| formula | space group | system | method | remark | result |
|---|---|---|---|---|---|
| Sn2Se3S | - | substitutional Ga impurity at the Sn site (Ga_Sn) (next to 6 Se) in a sheet, substitution level 1/12 | HSE06 hybrid DFT | - | electron affinity (EA) 6.4 eV |
| Ag3CuSn2 | #71 | (010) facet, 6.3 Å thick film | r2SCAN meta-GGA | doubtful: it includes the strain energy of another functional's geometry | E_surf 0.8 J/m² |
| V2HfTa2C5 | #71 | (010) facet, 4.4 Å thick film | GGA-PBEsol | - | density of states within about 0.2 eV of the Fermi energy 0.369 states/eV per atom |
| 3R-MoS2 | - | ultrathin sheet, 4-layer-thick film | DFT-LDA | - | conduction-band effective mass 0.72 m0 |